First-principles data

Within PBEsol on HSE06 geometries, Ag on the Hf site in monoclinic hafnium oxide (charge -2, spin 1/2, about C1 symmetry, nucleus: O with 3 Hf at 2.13 to 2.19 Å and 1 Ag at 2.23 Å, 2.23 Å from the atom with the most spin) is found to have an a_iso(¹⁷O) of -42.6 MHz, an A_dip(¹⁷O) (A∥ = A_iso + 2A_dip) of -19.3 MHz, a ¹⁷O quadrupolar coupling constant C_Q of -1.75 MHz and a local spin population from Voronoi analysis of 0.121 electrons.

Within r2SCAN on HSE06 geometries, the Cl–Fe complex (Cl_{O}–Fe_{Ga}) in beta-gallium oxide [C2/m] (charge +1, spin 5/2, on the O site with 3 Ga at a mean 1.91 Å and the Ga site with 6 O at a mean 2.00 Å, about C1 symmetry, nucleus: O with 2 Ga at 1.84 to 1.95 Å and 1 Fe at 1.95 Å, 1.95 Å from the atom with the most spin) (remark: in a test radical the isotropic part was over 25% off the all-electron value) is found to have an a_iso(¹⁷O) of -17.0 MHz and an A_dip(¹⁷O) (A∥ = A_iso + 2A_dip) of -2.72 MHz.